Hf3 Se2 (#139), isolated sheet, 3 monolayers by r²SCAN+D3(BJ) -> cleavage energy 0.63 J/m²
S1 V2 (#129), isolated sheet, 3 monolayers by rVV10 -> cleavage energy 0.65 J/m²